Calculated properties

With DFT (r2SCAN), we obtain for rhombohedral LaMg3Ag4 (#166) an interband imaginary permittivity ε″ at 3 eV of 7.1 and an interband imaginary permittivity ε″ at 5 eV of 4.3.
With r2SCAN+U+rVV10, we obtain for triclinic C22H34CoN2O20Zn (#2) an incompressibility of 30 GPa.
Calculations on monoclinic La2Ni6AlSi (#12) with DFT (r2SCAN) yield a ΔH_f of -0.43 eV/atom.
Calculations on K3Bi3SnS8 (R-3m) with r2SCAN+rVV10 yield a calculated smallest direct gap of 2.00 eV and a calculated SOC-corrected band gap of 1.37 eV.